monoclinic hafnium dioxide, $\mathrm{Cu_{Hf}}$, spin state with total moment 1 μB for defect charge -2 and 0 μB for defect charge -3; HSE06 + one-dimensional multiphonon theory (remark: other routes probably dominate; such values missed their lab check badly, and real capture can be far faster); electron-capture cross section of the -2 charge state at 300 K, direct multiphonon process 5e-22 cm²; electron-capture cross section of the -2 charge state at 150 K, direct multiphonon process 3.4e-23 cm²; electron-capture cross section of the -2 charge state at 450 K, direct multiphonon process 1.7e-21 cm²; electron capture coefficient C$_n$ at 300 K by direct multiphonon capture, initial charge state -2 4.7e-15 cm³/s; activation energy of the electron capture cross-section near 300 K, charge state -2 0.09 eV